Computed values

AlBN2 (P-4m2), -0.75% biaxial strain in the (110) plane by GLLB-SC => computed band gap 5.30 eV
ordered InAs0.25Sb0.75 (R3m) by MS-PBEl => computed band gap 0.00 eV
TiZr2TaN4 (Pmm2), cell parameters taken from HfZr2TiN4 by PBEsol => computed band gap 0.00 eV
WNb (Amm2) by LDA => computed band gap 0.00 eV